{"compound": "orthorhombic Al5Sb3Te3", "space_group": "Pmm2", "system": "temperature: 300, mass of: Al, mass: 115.0", "method": "Boltzmann equation in r2SCAN, with Al's mass set to 115", "share of the lattice thermal conductivity that is tunnelling between modes at 300 K by the Boltzmann equation in r2SCAN, with one element's mass changed [%]": 1.00, "share of the heat-carrying phonons' scattering that is by four-phonon collisions at 300 K by the Boltzmann equation in r2SCAN, with one element's mass changed [%]": 14.0, "free path beyond which half of the heat is carried at 300 K by the Boltzmann equation in r2SCAN, with one element's mass changed [nm]": 90.6, "lattice thermal conductivity along a at 300 K by the Boltzmann equation in r2SCAN, with one element's mass changed [W/(m K)]": 9.15, "lattice thermal conductivity along b at 300 K by the Boltzmann equation in r2SCAN, with one element's mass changed [W/(m K)]": 4.00, "lattice thermal conductivity along c at 300 K by the Boltzmann equation in r2SCAN, with one element's mass changed [W/(m K)]": 5.73}
{"compound": "Ca4NiO6", "space_group": "R-3c", "system": "temperature: 300, mass of: Ni, mass: 106.4", "method": "Boltzmann equation in r2SCAN, with Ni's mass set to 106.4", "share of the lattice thermal conductivity that is tunnelling between modes at 300 K by the Boltzmann equation in r2SCAN, with one element's mass changed [%]": 10.33, "share of the heat-carrying phonons' scattering that is by four-phonon collisions at 300 K by the Boltzmann equation in r2SCAN, with one element's mass changed [%]": 5.3, "free path beyond which half of the heat is carried at 300 K by the Boltzmann equation in r2SCAN, with one element's mass changed [nm]": 20.9, "lattice thermal conductivity along a at 300 K by the Boltzmann equation in r2SCAN, with one element's mass changed [W/(m K)]": 4.71, "lattice thermal conductivity along b at 300 K by the Boltzmann equation in r2SCAN, with one element's mass changed [W/(m K)]": 4.71, "lattice thermal conductivity along c at 300 K by the Boltzmann equation in r2SCAN, with one element's mass changed [W/(m K)]": 5.65}
{"compound": "cubic Ba6HfO8", "space_group": "Fm-3m", "system": "temperature: 300, mass of: Ba, mass: 87.6", "method": "Boltzmann equation in r2SCAN, with Ba's mass set to 87.6", "share of the lattice thermal conductivity that is tunnelling between modes at 300 K by the Boltzmann equation in r2SCAN, with one element's mass changed [%]": 22.08, "share of the heat-carrying phonons' scattering that is by four-phonon collisions at 300 K by the Boltzmann equation in r2SCAN, with one element's mass changed [%]": 12.8, "free path beyond which half of the heat is carried at 300 K by the Boltzmann equation in r2SCAN, with one element's mass changed [nm]": 6.4, "lattice thermal conductivity along a at 300 K by the Boltzmann equation in r2SCAN, with one element's mass changed [W/(m K)]": 2.06, "lattice thermal conductivity along b at 300 K by the Boltzmann equation in r2SCAN, with one element's mass changed [W/(m K)]": 2.06, "lattice thermal conductivity along c at 300 K by the Boltzmann equation in r2SCAN, with one element's mass changed [W/(m K)]": 2.06}
{"compound": "monoclinic Sc2GeTe4", "space_group": "C2/m", "system": "temperature: 300, grain: 50, mass of: Ge, mass: 118.7", "method": "Boltzmann equation in r2SCAN, with Ge's mass set to 118.7", "share of the lattice thermal conductivity that is tunnelling between modes at 300 K by the Boltzmann equation in r2SCAN, with one element's mass changed [%]": 21.69, "share of the heat-carrying phonons' scattering that is by four-phonon collisions at 300 K by the Boltzmann equation in r2SCAN, with one element's mass changed [%]": 23.0, "free path beyond which half of the heat is carried at 300 K by the Boltzmann equation in r2SCAN, with one element's mass changed [nm]": 7.4, "lattice thermal conductivity along a at 300 K by the Boltzmann equation in r2SCAN, with one element's mass changed [W/(m K)]": 0.54, "lattice thermal conductivity along b at 300 K by the Boltzmann equation in r2SCAN, with one element's mass changed [W/(m K)]": 1.10, "lattice thermal conductivity along c at 300 K by the Boltzmann equation in r2SCAN, with one element's mass changed [W/(m K)]": 0.78}
{"compound": "stannite-type Cu2CdSiTe4", "system": "temperature: 300, mass of: Cd, mass: 200.6", "method": "Boltzmann equation in r2SCAN+rVV10, with Cd's mass set to 200.6", "share of the lattice thermal conductivity that is tunnelling between modes at 300 K by the Boltzmann equation in r2SCAN, with one element's mass changed [%]": 2.06, "share of the heat-carrying phonons' scattering that is by four-phonon collisions at 300 K by the Boltzmann equation in r2SCAN, with one element's mass changed [%]": 16.6, "free path beyond which half of the heat is carried at 300 K by the Boltzmann equation in r2SCAN, with one element's mass changed [nm]": 121.9, "lattice thermal conductivity along a at 300 K by the Boltzmann equation in r2SCAN, with one element's mass changed [W/(m K)]": 4.35, "lattice thermal conductivity along b at 300 K by the Boltzmann equation in r2SCAN, with one element's mass changed [W/(m K)]": 4.35, "lattice thermal conductivity along c at 300 K by the Boltzmann equation in r2SCAN, with one element's mass changed [W/(m K)]": 3.42}
{"compound": "dolomite (CaMg(CO3)2)", "system": "temperature: 300, mass of: Ca, mass: 87.6", "method": "Boltzmann equation in r2SCAN, with Ca's mass set to 87.6", "share of the lattice thermal conductivity that is tunnelling between modes at 300 K by the Boltzmann equation in r2SCAN, with one element's mass changed [%]": 5.37, "share of the heat-carrying phonons' scattering that is by four-phonon collisions at 300 K by the Boltzmann equation in r2SCAN, with one element's mass changed [%]": 11.1, "free path beyond which half of the heat is carried at 300 K by the Boltzmann equation in r2SCAN, with one element's mass changed [nm]": 23.1, "lattice thermal conductivity along a at 300 K by the Boltzmann equation in r2SCAN, with one element's mass changed [W/(m K)]": 6.17, "lattice thermal conductivity along b at 300 K by the Boltzmann equation in r2SCAN, with one element's mass changed [W/(m K)]": 6.17, "lattice thermal conductivity along c at 300 K by the Boltzmann equation in r2SCAN, with one element's mass changed [W/(m K)]": 4.99}
{"compound": "AlTaO4", "space_group": "C2/m", "system": "temperature: 300, mass of: Al, mass: 181.0", "method": "Boltzmann equation in r2SCAN, with Al's mass set to 181", "share of the lattice thermal conductivity that is tunnelling between modes at 300 K by the Boltzmann equation in r2SCAN, with one element's mass changed [%]": 2.14, "share of the heat-carrying phonons' scattering that is by four-phonon collisions at 300 K by the Boltzmann equation in r2SCAN, with one element's mass changed [%]": 3.6, "free path beyond which half of the heat is carried at 300 K by the Boltzmann equation in r2SCAN, with one element's mass changed [nm]": 90.8, "lattice thermal conductivity along a at 300 K by the Boltzmann equation in r2SCAN, with one element's mass changed [W/(m K)]": 11.45, "lattice thermal conductivity along b at 300 K by the Boltzmann equation in r2SCAN, with one element's mass changed [W/(m K)]": 16.01, "lattice thermal conductivity along c at 300 K by the Boltzmann equation in r2SCAN, with one element's mass changed [W/(m K)]": 12.71}
{"compound": "orthorhombic MgZn2Se3", "space_group": "Imm2", "system": "temperature: 300, mass of: Se, mass: 45.9", "method": "Boltzmann equation in r2SCAN+rVV10, with Se's mass set to 45.9", "share of the lattice thermal conductivity that is tunnelling between modes at 300 K by the Boltzmann equation in r2SCAN, with one element's mass changed [%]": 0.84, "share of the heat-carrying phonons' scattering that is by four-phonon collisions at 300 K by the Boltzmann equation in r2SCAN, with one element's mass changed [%]": 12.1, "free path beyond which half of the heat is carried at 300 K by the Boltzmann equation in r2SCAN, with one element's mass changed [nm]": 226.5, "lattice thermal conductivity along a at 300 K by the Boltzmann equation in r2SCAN, with one element's mass changed [W/(m K)]": 14.20, "lattice thermal conductivity along b at 300 K by the Boltzmann equation in r2SCAN, with one element's mass changed [W/(m K)]": 11.82, "lattice thermal conductivity along c at 300 K by the Boltzmann equation in r2SCAN, with one element's mass changed [W/(m K)]": 12.01}
{"compound": "orthorhombic Na2GeO3", "space_group": "Cmc21", "system": "temperature: 300, mass of: Na, mass: 6.9", "method": "Boltzmann equation in r2SCAN, with Na's mass set to 6.9", "share of the lattice thermal conductivity that is tunnelling between modes at 300 K by the Boltzmann equation in r2SCAN, with one element's mass changed [%]": 4.98, "share of the heat-carrying phonons' scattering that is by four-phonon collisions at 300 K by the Boltzmann equation in r2SCAN, with one element's mass changed [%]": 11.0, "free path beyond which half of the heat is carried at 300 K by the Boltzmann equation in r2SCAN, with one element's mass changed [nm]": 37.5, "lattice thermal conductivity along a at 300 K by the Boltzmann equation in r2SCAN, with one element's mass changed [W/(m K)]": 6.21, "lattice thermal conductivity along b at 300 K by the Boltzmann equation in r2SCAN, with one element's mass changed [W/(m K)]": 6.35, "lattice thermal conductivity along c at 300 K by the Boltzmann equation in r2SCAN, with one element's mass changed [W/(m K)]": 8.34}
{"compound": "CdGaSbTe", "space_group": "R3m", "system": "temperature: 300, grain: 20, mass of: Cd, mass: 200.6", "method": "Boltzmann equation in r2SCAN, with Cd's mass set to 200.6", "share of the lattice thermal conductivity that is tunnelling between modes at 300 K by the Boltzmann equation in r2SCAN, with one element's mass changed [%]": 0.62, "share of the heat-carrying phonons' scattering that is by four-phonon collisions at 300 K by the Boltzmann equation in r2SCAN, with one element's mass changed [%]": 17.5, "free path beyond which half of the heat is carried at 300 K by the Boltzmann equation in r2SCAN, with one element's mass changed [nm]": 64.4, "lattice thermal conductivity along a at 300 K by the Boltzmann equation in r2SCAN, with one element's mass changed [W/(m K)]": 6.87, "lattice thermal conductivity along b at 300 K by the Boltzmann equation in r2SCAN, with one element's mass changed [W/(m K)]": 6.87, "lattice thermal conductivity along c at 300 K by the Boltzmann equation in r2SCAN, with one element's mass changed [W/(m K)]": 4.89}
{"compound": "YVO4", "space_group": "I41/amd", "system": "temperature: 300, mass of: Y, mass: 45.0", "method": "Boltzmann equation in r2SCAN, with Y's mass set to 45", "share of the lattice thermal conductivity that is tunnelling between modes at 300 K by the Boltzmann equation in r2SCAN, with one element's mass changed [%]": 4.56, "share of the heat-carrying phonons' scattering that is by four-phonon collisions at 300 K by the Boltzmann equation in r2SCAN, with one element's mass changed [%]": 9.6, "free path beyond which half of the heat is carried at 300 K by the Boltzmann equation in r2SCAN, with one element's mass changed [nm]": 26.1, "lattice thermal conductivity along a at 300 K by the Boltzmann equation in r2SCAN, with one element's mass changed [W/(m K)]": 9.90, "lattice thermal conductivity along b at 300 K by the Boltzmann equation in r2SCAN, with one element's mass changed [W/(m K)]": 9.90, "lattice thermal conductivity along c at 300 K by the Boltzmann equation in r2SCAN, with one element's mass changed [W/(m K)]": 14.65}
{"compound": "byströmite (MgSb2O6)", "system": "temperature: 300, grain: 50, mass of: Sb, mass: 209.0", "method": "Boltzmann equation in r2SCAN, with Sb's mass set to 209", "share of the lattice thermal conductivity that is tunnelling between modes at 300 K by the Boltzmann equation in r2SCAN, with one element's mass changed [%]": 0.95, "share of the heat-carrying phonons' scattering that is by four-phonon collisions at 300 K by the Boltzmann equation in r2SCAN, with one element's mass changed [%]": 2.5, "free path beyond which half of the heat is carried at 300 K by the Boltzmann equation in r2SCAN, with one element's mass changed [nm]": 142.7, "lattice thermal conductivity along a at 300 K by the Boltzmann equation in r2SCAN, with one element's mass changed [W/(m K)]": 27.15, "lattice thermal conductivity along b at 300 K by the Boltzmann equation in r2SCAN, with one element's mass changed [W/(m K)]": 27.15, "lattice thermal conductivity along c at 300 K by the Boltzmann equation in r2SCAN, with one element's mass changed [W/(m K)]": 30.93}